Crystal	Symmetry	Theory	Remark	m<sub>e</sub>* [m₀]
SbN<sub>2</sub>F<sub>5</sub>	Immm, No. 71	rVV10	-	1.31
AlKGe	P-6m2, No. 187	DFT (LDA)	doubtful: the gap is so narrow that the bands may be inverted	0.29
TiAs<sub>2</sub>O<sub>6</sub>F<sub>2</sub>	P-3, No. 147	r²SCAN+D3(BJ)	doubtful	2.28
SnTiS<sub>4</sub>	I-4, No. 82	DFT-PBEsol	-	0.64
CdMg<sub>2</sub>CaO<sub>4</sub>	Cmmm, No. 65	DFT (LDA)	-	0.29
AgHgAsO4	I-4, No. 82	mBJ	-	0.55
CsRb2YI6	R3	DFT (r2SCAN)	doubtful	3.29
TaInY<sub>2</sub>O<sub>7</sub>	Ama2, No. 40	DFT (r2SCAN)	-	0.58
Mg<sub>2</sub>SeTe	P4/mmm, No. 123	DFT (r2SCAN)	-	0.26
AuRb<sub>3</sub>Cl<sub>2</sub>	Immm, No. 71	DFT (r2SCAN)	doubtful	0.95
Cd6S2Se3Te	P3m1	DFT (r2SCAN)	-	0.11
SnHf<sub>2</sub>S<sub>2</sub>Se<sub>4</sub>	P3m1, No. 156	MS1	-	0.45
Al<sub>5</sub>P<sub>3</sub>Sb<sub>2</sub>	Imm2, No. 44	DFT (r2SCAN)	-	0.34
ordered PbS0.25Se0.25Te0.5	R3m, #160	HSE03	doubtful	0.15
BVO<sub>4</sub>	I4<sub>1</sub>/amd, No. 141	DFT-PBEsol	-	3.47
ZrSrP<sub>2</sub>O<sub>8</sub>	C2/m, No. 12	DFT (r2SCAN)	-	1.93
Y<sub>3</sub>LaCa<sub>3</sub>O<sub>9</sub>	R3, No. 146	r²SCAN+D3(BJ)-ATM	-	0.54
Nb<sub>2</sub>Cd<sub>3</sub>O<sub>8</sub>	C2/m, No. 12	mTASK	doubtful	2.10
Ge2TeS2Se	Cm	optB88-vdW	-	0.48
VAlSr<sub>2</sub>O<sub>6</sub>	Fm-3m, No. 225	AM05	doubtful	1.18
Ga<sub>2</sub>AgCuBr<sub>8</sub>	C2, No. 5	DFT (r2SCAN)	-	0.44
AgAlGeSe4	I-4	DFT (r2SCAN)	-	0.22
AlIn<sub>4</sub>P<sub>4</sub>Sb	Imm2, No. 44	OFR2	-	0.06
TiSiO<sub>4</sub>	I4<sub>1</sub>md, No. 109	DFT-PBEsol	-	1.87